Computed values

(1 1 0) InGa2Sb3 surface (Cmc2_1), 13.0 Å thick
functional: HSE06 hybrid DFT
calculated direct gap E_g,dir: 1.307 eV

(11-20) Sr6Pt2Au surface (P-31m), 3.7 Å thick
functional: r²SCAN+SOC
remark: doubtful: it includes the strain energy of another functional's geometry
surface energy γ: 0.66 J/m2